Computed values

With TM, we obtain for PbGe3O8 [#3] (remark: doubtful: the cell isn't fully relaxed) a formation energy of -1.52 eV/atom.
Calculations on Sc3BiTe2 [#71] with DFT-HSE06 yield a density of states within about 0.2 eV of the Fermi level of 0.512 states/eV per atom.
Calculations on a (10-10) film of Sc3RhCu2 (about 8 Å thick ({211} on the underlying cubic axes)) with DFT-PBEsol yield a work function of 3.47 eV.
Calculations on the (110) surface of Fe3PtPd2 [#47] (4.3-Å-thick slab) with BEEF-vdW yield a work function of 5.01 eV.
With DFT-HSE06, we obtain for a neutral vacant La site (Va(La)) (next to 4 Sb and 2 Se) in La2SbSe [#123] (32-atom supercell) (remark: doubtful) a density of states within about 0.4 eV of the Fermi level of 0.287 states/eV per atom.
Calculations on Y6AsSb5 [C2/m] with DFT-HSE06 yield a calculated band gap of 0.00 eV.
With DFT-r2SCAN, we obtain for ScPb2 [P21/m] a bulk modulus of 58 GPa.
Calculations on the (010) surface of ordered In0.6Ga0.4As0.8Sb0.2 [#8] (4.2-Å-thick slab) with DFT-r2SCAN yield a surface energy of 0.46 J/m2.
Calculations on Bi substituting for Ge (site 1 of 3) in Sn4Ge3Si3 [Cm] (1 in 9) with DFT-HSE06 yield a density of states within about 0.4 eV of the Fermi level of 0.147 states/eV per atom.
With DFT-HSE06, we obtain for the (100) surface of V10Co [#12] (10.4-Å-thick slab) (remark: doubtful: it includes the strain energy of another functional's geometry) a surface energy of 2.97 J/m2.
Calculations on a neutral F interstitial in SrCaGa4O8 [Imm2] (28-atom cell) with DFT-PBEsol yield a net spin moment of the cell of 1 μB and a largest spin moment on one atom of 0.473 μB.
Calculations on Z-phase TaCrN [#129] with DFT-HSE06 (remark: doubtful: it includes the strain energy of another functional's geometry) yield a formation energy of -0.56 eV/atom.
Calculations on NbNiSn [#216] with MACE-MPA-0 (machine-learned potential) yield a volume of 17.9 Å³/atom.
Calculations on a Sb substitutional on S (Sb(S)) (site 1 of 2) in a sheet of TiS2I2 (substituted fraction x = 1/12) with DFT-PBEsol (remark: doubtful) yield an electron affinity of 4.93 eV.
With MACE-MPA-0 (machine-learned potential), we obtain for LaYO2 [#166] a lowest optical phonon at the zone centre (negative if imaginary) of 89.88 cm⁻¹.
Calculations on ordered In0.25Ga0.5Al0.25P [#25] with DFT-HSE06 yield a calculated widest gap near the Fermi level of 2.226 eV and a calculated gap between filled and empty levels of 2.226 eV.
Calculations on a Mn substitutional on vanadium (Mn(V)) in wolframite-type indium orthovanadate [#13] (substituted fraction x = 1/4) with DFT-r2SCAN yield a lattice constant a of 4.737 Å, a lattice constant b of 5.592 Å, a lattice constant c of 4.985 Å, a mean distance from the doped site to its 6 nearest neighbours of 1.870 Å and a change in volume per atom of -0.343 %.
With DFT (LDA), we obtain for Zr substituting for Hf (site 1 of 2) in HfTiS3Se [P-1] (1 in 4) (remark: doubtful: the cells may differ in a second way, such as a distortion that only some of them made, so their differences needn't come from the stated change) a calculated gap between filled and empty levels of 0.039 eV.
With r2SCAN+SOC, we obtain for the (100) surface of CaZn2GaAl [#119] (10.1-Å-thick slab) (remark: doubtful: it includes the strain energy of another functional's geometry) a surface energy of 1.07 J/m2.
With DFT-r2SCAN, we obtain for a Pt substitutional on Pd (Pt(Pd)) (next to 5 Al and 7 Pd) in Pd5Al3 [#55] (substituted fraction x = 1/20) a lattice constant a of 5.380 Å, a lattice constant b of 10.54 Å, a lattice constant c of 4.038 Å, a mean distance from the doped site to its 12 nearest neighbours of 2.751 Å and a change in volume per atom of 0.104 %.
Calculations on the (100) surface of LaAuZn2In [I-4m2] (8.7 Å film) with AM05 (remark: doubtful: it includes the strain energy of another functional's geometry) yield a surface energy of 1.13 J/m2.
Calculations on a Cu substitutional on Mn (Cu(Mn)) in MgMnC2O6 [#148] (substituted fraction x = 1/4) with DFT-r2SCAN (remark: doubtful: the run may have ended in a false, metastable or unconverged electronic or spin state) yield a substitution energy of 3.42 eV.
With DFT-r2SCAN, we obtain for a neutral Y interstitial in Y2AuIn8 [P4/mmm] (33-atom cell, from the pure elements) (remark: doubtful) a formation energy of -0.03 eV.
With PET-OMat-S (machine-learned potential), we obtain for Ti2Si [#140] a formation energy of -0.69 eV/atom.